C$_8$H$_{12}$Li$_2$N$_2$O$_{13}$(10$\bar{1}$) surface (space group P2$_1$/m), top layer O, then 2 H | r2SCAN+rVV10 | position of filled surface states above the valence band edge 0.20 eV | azimuthally averaged tensile surface stress -0.3 N/m
Ba4Zr3O10 (space group I4/mmm), Al on Zr's site, site 4e at 0 0 0.14, in the growth that favours it most | r2SCAN with HSE06 band edges (remark: further charges may be stable) | defect formation energy E^f for a mid-gap Fermi level 0.26 eV
monoclinic O$_2$Zr, complex of a scandium substitutional on zirconium and a scandium substitutional on zirconium (Sc$_{\mathrm{Zr}}$–Sc$_{\mathrm{Zr}}$) | PBE0 | binding energy (Sc$_{\mathrm{Zr}}^{×}$ + Sc$_{\mathrm{Zr}}^{×}$ -> (Sc$_{\mathrm{Zr}}$-Sc$_{\mathrm{Zr}}$)$^{×}$, > 0 is attractive) 1.22 eV | binding energy (Sc$_{\mathrm{Zr}}$′ + Sc$_{\mathrm{Zr}}$′ -> (Sc$_{\mathrm{Zr}}$-Sc$_{\mathrm{Zr}}$)′′, > 0 is attractive) -0.15 eV
U₂O₂IBr (space group P4mm) | r2SCAN+rVV10 | volume 22.7 Å^3/atom